Crystal; Space group; System; Theory; Remark; Result; observed
SSeTi; -; freestanding sheet; PBEsol; -; "density of states within about 0.2 eV of the Fermi level 0.269 states/eV per atom; mean in-plane Young's modulus of the sheet 64.69 N/m"; -
CoFe; Pmm2; -1% biaxial strain in the (001) plane; PBEsol; -; "density of states within about 0.2 eV of the Fermi level 0.922 states/eV per atom; spin polarisation near the Fermi level -60.74 %; largest spin moment on one atom 2.577 μB; energy relative to the unstrained cell 3.056 meV/atom; mean in-plane stress, positive in tension -4.426 GPa"; unstrained CoFe (Pm-3m): ordered moment = 2.9 μB (for Fe)
O6PbSrTa2; P4/mmm; -; PBE; doubtful; density of states within about 0.2 eV of the Fermi level 0.382 states/eV per atom; -
AsGa4N2P; Pm; -; PBEsol; -; density of states within about 0.2 eV of the Fermi level 0.108 states/eV per atom; -
AsHg6P; P-6m2; -; revPBE; -; density of states within about 0.2 eV of the Fermi level 0.469 states/eV per atom; -
Ru3CoAl6; P3m1; +0.5% uniaxial strain along [1-100]; PBE; -; density of states within about 0.2 eV of the Fermi level 0.509 states/eV per atom; -
AuSn2Zn2; Ccc2; -; PBE+D3(BJ); -; density of states within about 0.2 eV of the Fermi level 0.394 states/eV per atom; -
Ge2SiSn; R3m; uniaxially strained by +2.4% along [0001], zero transverse strain; r2SCAN; -; density of states within about 0.2 eV of the Fermi level 0.038 states/eV per atom; -
NiAs-type PtSn; P63/mmc; -; PBE; -; "density of states within about 0.2 eV of the Fermi level 0.392 states/eV per atom; mean Fermi velocity 9.233 10⁵ m/s"; -
Ni2GeSi; P21/m; +2% biaxial strain in the (001) plane; optB88-vdW; -; density of states within about 0.2 eV of the Fermi level 0.264 states/eV per atom; -
niobium carbide; P63/mmc; -; PBE; -; "density of states within about 0.2 eV of the Fermi level 0.480 states/eV per atom; mean Fermi velocity 4.248 10⁵ m/s; shear modulus (Hill average) 134.7 GPa; Young's modulus (Hill average) 350.9 GPa; elastic constant C11 536.7 GPa; elastic constant C12 167.7 GPa"; NbC (Fm-3m): shear modulus = 182 GPa, Young's modulus = 580 GPa
antiperovskite Fe2NNi2; P4/mmm; -; PBE; -; "density of states within about 0.2 eV of the Fermi level 0.841 states/eV per atom; spin polarisation near the Fermi level -66.86 %; largest spin moment on one atom 2.473 μB"; -
As2Nb3P2Ta; Pmm2; uniaxially strained by +2.4% along [001], zero transverse strain; AM05; -; "density of states within about 0.2 eV of the Fermi level 0.180 states/eV per atom; energy relative to the unstrained cell 7.534 meV/atom; uniaxial stress, positive in tension 5.953 GPa"; -
Ga4Sb3As; P3m1; -; PBE; -; density of states within about 0.2 eV of the Fermi level 0.037 states/eV per atom; -
BiCuO2; P4mm; -; PBE+U; -; "density of states within about 0.2 eV of the Fermi level 0.156 states/eV per atom; mean Fermi velocity 5.262 10⁵ m/s"; -
HfN4Nb3; Pmm2; -1.5% isotropic strain within the (010) plane; LDA; -; density of states within about 0.2 eV of the Fermi level 0.360 states/eV per atom; -